Simulation summary

TaPtTe4 [P2/m, #10] by r²SCAN+rVV10 → DOS within ~0.2 eV of EF 0.600 states/eV per atom
Ca2AlGaN2 [P4mm] by r2SCAN → crystal density 3.563 g/cm³, mean nearest-neighbour (NN) spacing 2.028 Å, lattice constant a 3.549 Å, length of lattice vector c 7.582 Å, Al-site bond distance averaged over the first neighbor shell 1.791 Å
CaMg2AgSi [I4mm, #107] by r2SCAN → formation energy from the elements -0.30 eV/atom
Cs2SnCl2At2 [I4/mmm, #139], at 1 GPa by PBEsol → atomic volume 39.8 Å^3/atom